formula & symmetry & method & result \\
\hline
Li3Y3PuSe8 & R-3m & r²SCAN+rVV10 & average QTAIM atomic volume of Li 4.1 Å³; average QTAIM atomic volume of Y 15.0 Å³; average QTAIM atomic volume of Pu 19.5 Å³; average QTAIM atomic volume of Se 36.2 Å³ \\
GaMoO4F & P4/nmm & HSE & calculated Eg (direct) 4.59 eV; calculated band gap in the presence of spin-orbit coupling 4.47 eV \\